La-Ni-Ru compound LaNiRu (Imma), (213) surface plane by r2SCAN → work function Φ 3.0 eV
Ca2ZrO3 (calcium zirconium oxide) (P6_3/mmc), (10-10) surface plane by r2SCAN → work function Φ 2.9 eV
Pd-Au-Hg compound Pd4AuHg3 (P4/mmm), (312) surface plane by r2SCAN → work function Φ 4.6 eV
FePt (I41/amd), (111) surface by r2SCAN → work function Φ 4.7 eV
Y2AcSe4 (yttrium actinium selenide) (Cmcm), (023) surface plane by r2SCAN → work function Φ 3.5 eV
Cu4S3 (P63/m), (10-11) surface by PBEsol → work function Φ 5.5 eV
Hf2Sb (I4/mmm), (114) surface by PBEsol → work function Φ 4.0 eV
PbSiC2 (P3m1), (11-20) surface plane by PBEsol → work function Φ 4.8 eV